DFT results

According to HISS, In on Hf's site near the interface of amorphous HfO2 on amorphous InGaZn4O7 (2.6 Å into the amorphous HfO2 from interface 1, at a site bonded to 7 O) (remark: one site in one model; a metastable level in HSE06; involves a charge at which the stack's own anions bond to each other; the same calculation in HSE06 missed its lab check) has a (+1/0) charge transition level above the a-InGaZn₄O₇ VBM of 2.14 eV.

According to TASK, C_O near the a-Al₂O₃/a-InGaZn₄O₇ interface (distance from interface 1 into the amorphous Al₂O₃: 0.3 Å) (remark: one site in one model; includes a wider rearrangement of the stack; its depth differs with its charge; the same calculation in HSE06 missed its lab check) has a (+6/+4) charge transition level above the a-InGaZn₄O₇ VBM of 0.96 eV.